{"formula": "ZrNi2Si2", "sg": "I4/mmm", "case": "Ta substituting for Zr, 1 in 5", "xc": "r²SCAN", "lattice constant a [Å]": 3.709, "lattice constant c [Å]": 9.710, "mean distance from the doped site to its 16 nearest neighbours [Å]": 2.950, "change in volume per atom [%]": -1.468}
{"formula": "Ga₂Pd₂Ba₃", "sg": "Immm, orthorhombic", "xc": "r²SCAN", "volume [Å³ per atom]": 30}
{"formula": "Cu₂LaP₂ (101)", "sg": "I4/mmm, tetragonal", "case": "11.0 Å thick film", "xc": "HSE", "work function [eV]": 4.9}
{"formula": "ZnPt₂ScLa (100)", "sg": "I4̄m2, tetragonal", "case": "6.1 Å thick film", "xc": "GGA-PBEsol", "surface energy [J/m²]": 1.3}
{"formula": "AlGa₂Ru₃ (010)", "sg": "Cmmm, orthorhombic", "case": "6.3 Å thick film", "xc": "BLYP", "remark": "doubtful: it includes the strain energy of another functional's geometry", "surface energy [J/m²]": 1.0}
{"formula": "SnNi₂Ce₂ (010)", "sg": "Immm, orthorhombic", "case": "5.8 Å thick film", "xc": "GGA-PBEsol", "work function [eV]": 4.1}
{"formula": "Ba3Sr3La2In8", "sg": "I4/mmm", "xc": "MS1", "calculated band gap [eV]": 0.0}
{"formula": "Na₂KCsSeTe", "sg": "P4mm, tetragonal", "xc": "HSE", "remark": "doubtful: it includes the strain energy of another functional's geometry", "energy of mixing from K2Na2SeTe and Cs2Na2SeTe in the P4mm structure [meV/atom]": 6.687}
{"formula": "Ag₆Au₇", "sg": "R3̄m, rhombohedral", "xc": "HSE", "remark": "doubtful: it includes the strain energy of another functional's geometry", "formation energy [eV per atom]": 0.0}
{"formula": "HgZnS2", "sg": "Cm", "case": "(010) surface, 5.9 Å film", "xc": "GAM", "electron affinity [eV]": 4.1}
{"formula": "CoNi2Sn4", "sg": "C2/m", "case": "(001) surface, 15.0 Å film", "xc": "HSE", "work function [eV]": 4.1}
{"formula": "BiYO₂I₂", "case": "iodine-site tellurium (next to 1 Bi, 4 I, 4 O and 4 Y) in a sheet, 1-in-8 replacement", "xc": "WC", "remark": "doubtful", "net spin moment of the cell [μB]": 0.333, "largest spin moment on one atom [μB]": 0.101}
{"formula": "Ti₅HfN₆", "sg": "P4/mmm, tetragonal", "case": "neutral hafnium antisite on the titanium site (site 2 of 3), 48-atom supercell, referenced to the pure elements", "xc": "GGA-PBEsol", "formation energy [eV]": 0.3}
{"formula": "AgAu3Sn", "sg": "C2/c", "xc": "r²SCAN", "remark": "doubtful: this method may have relaxed the cell to another structure than the given one", "density of states within about 0.4 eV of the Fermi level [states/eV per atom]": 0.279}
{"formula": "SnAg₂Sb", "sg": "P2₁/m, monoclinic", "case": "neutral tin-site vacancy, supercell size: 32 atoms", "xc": "r²SCAN", "mean outward shift of the defect site's first shell of neighbours [Å]": -0.006, "largest shift of a host atom [Å]": 0.218}
{"formula": "InAu₂Sr", "sg": "R3̄m, rhombohedral", "case": "indium-site magnesium, 1-in-8 replacement", "xc": "r2SCAN+SOC", "density of states within about 0.4 eV of the Fermi level [states/eV per atom]": 0.441}
{"formula": "InAlGa₄Sc₂O₁₂", "sg": "C2, monoclinic", "xc": "r²SCAN", "electron effective mass [electron masses]": 0.36}
{"formula": "BiCa₂S", "sg": "R3̄m, rhombohedral", "xc": "r²SCAN", "lattice constant a [Å]": 4.080, "lattice constant c [Å]": 23.19}
{"formula": "Hf4NiSn", "sg": "P4/mcc", "case": "(101) surface, 4.2 Å film", "xc": "SevenNet-0 (machine-learned potential)", "surface energy [J/m²]": 1.5}
{"formula": "HgTi (110)", "sg": "P4/mmm, tetragonal", "case": "12.7 Å thick film", "xc": "HSE", "density of states within about 0.2 eV of the Fermi level [states/eV per atom]": 0.464, "spin polarisation near the Fermi level [%]": 8.66, "largest spin moment on one atom [μB]": 1.666}
{"formula": "Sc₃P₂", "sg": "Pnma, orthorhombic", "xc": "MS-B86bl", "remark": "doubtful: it includes the strain energy of another functional's geometry", "formation energy [eV per atom]": -1.3}
{"formula": "InSrBa (110)", "sg": "F4̄3m, cubic", "case": "14.4 Å thick film", "xc": "HSE", "work function [eV]": 2.7}
{"formula": "Sn₂GeS₂Se₄", "sg": "C2/m, monoclinic", "case": "atomically thin sheet, 1 ML", "xc": "LDA", "electron affinity [eV]": 5.7}
{"formula": "Sn3GeO8", "sg": "Immm", "xc": "r²SCAN", "volume [Å³ per atom]": 11}